Computed values

crystal	system	functional	remark	result
α-cristobalite SiO2(101) slab with 4.9 single Si–OH groups per square nanometer of surface	reaction O-Si(SiCl3)(OH)2* + H2O → O-Si(OH)3* + SiHCl3 (co-reactant's ligand exchange; following O-H* + Si2Cl6 → O-Si(SiCl3)Cl2* + HCl and then O-Si(SiCl3)Cl2* + H2O → O-Si(SiCl3)Cl(OH)* + HCl and then O-Si(SiCl3)Cl(OH)* + H2O → O-Si(SiCl3)(OH)2* + HCl; the grafted Si is bonded to one O of the surface; SiCl3 = trichlorosilyl), cell area 1.63 nm²	RPBE//r2SCAN+rVV10	r2SCAN+rVV10 missed its lab check on barriers; a higher saddle may lie on the way	energy barrier relative to the adsorbed reactants 1.58 eV; energy of the transition state with respect to the infinitely separated reactants 1.14 eV; reverse activation barrier Ea,r with respect to the adsorbed products 1.95 eV
β-phase Si3N4 (0001) surface functionalized with NH2 at 6.0 groups/nm² and NH at 6.0 groups/nm²	etch step (*N)2(*NH)SiCl + HF(g) + H2O(g) → (*N)2(*NH)SiF + HCl(g) + H2O(g) (HF replacing Cl, with H2O as the proton's relay), cell area 1.50 nm²	rev-vdW-DF2//r2SCAN+rVV10	r2SCAN+rVV10 missed its lab check on barriers; a higher saddle may lie on the way	activation barrier relative to the adsorbed reactants 1.76 eV